Simulation summary

monoclinic ZrO2 [P21/c], vacancy of O, charge -1, spin 1/2, on the O site with 4 Zr at a mean 2.21 Å, about C1 symmetry, nucleus: Zr with 6 O at 2.07 to 2.26 Å, 3.43 Å from the atom with the most spin | r2SCAN on HSE06 geometries (remark: not checked against measurements) | ⁹¹Zr quadrupole coupling constant C_Q -35.3 MHz